According to GW (G0W0 from PBE), ScAl5N6 in C2/m (ε_[010] = +2%, uniaxial) has a calculated direct band gap of 4.712 eV.

According to r2SCAN, a freestanding sheet of MoW3Se6Te2 (uniaxial ΔL/L_0 = -1% along the in-plane direction orthogonal to a shortest lattice vector) has a calculated direct band gap of 1.524 eV.

According to PBE+D3(BJ), Al4TeSe2S in P3m1 has a calculated direct band gap of 1.245 eV.

According to HSE06@PBE, rock-salt rubidium chloride (pressurized to 6 GPa) has a calculated direct band gap of 6.969 eV. In experiments on RbCl (rocksalt, Fm-3m) at ambient pressure, the band gap is 8.2 eV (80 K, direct, Γ15(3/2)-Γ1 interband threshold, optical absorption).

According to HSE06, a freestanding sheet of HfPtS2Se2 has a calculated direct band gap of 1.669 eV.

According to LAK, HfSnO4 in P2_1/c has a calculated direct band gap of 3.557 eV.

According to HSE06@PBE, Cs4HfSnCl12 in R-3m (-3% biaxial strain in the (10-10) plane) has a calculated direct band gap of 4.245 eV.

According to HSE06, a sheet of MoSSe (+2% uniaxial strain in its plane, at right angles to a shortest lattice vector) has a calculated direct band gap of 2.083 eV.

According to HSE06@PBE, InGa2Al2As5 in Cm ((001) biaxial strain, ε = +2%) has a calculated direct band gap of 1.232 eV.

At the HSE06@PBE level, CdZnTe2 in P3m1 (-1% uniaxial strain along [11-20]) shows a calculated direct band gap of 1.323 eV.

According to HSE06@PBE, hafnium(IV) silicate in F-43m (+2% biaxial strain in (001), no Poisson relaxation) has a calculated direct band gap of 6.286 eV.

According to HSE06@PBE, In3BP4 in P-43m has a calculated direct band gap of 1.695 eV.

At the HSE06 level, SbInSe2Te in R3m (remark: doubtful: the step to a band edge, which was taken from another method's bands, may not hold here) shows a calculated direct band gap of 0.546 eV.

According to PBEsol, α-aluminum trifluoride ((0001) biaxial strain, ε = +3%) has a calculated direct band gap of 7.442 eV. Experiment gives unstrained AlF3 (R-3c) a band gap of 11.0 eV (approximate value).

At the HSE06@PBE level, o-hafnium dioxide in Pca2_1 (ε_[100] = +3%, uniaxial) shows a calculated direct band gap of 6.528 eV. Experiment gives unstrained HfO2 (phase not stated) a smallest direct gap of 5.9 eV.

According to GFN1-xTB (tight binding), GeTi3O8 in P312 (ε_[0001] = -4.5%, uniaxial) has a calculated direct band gap of 3.263 eV.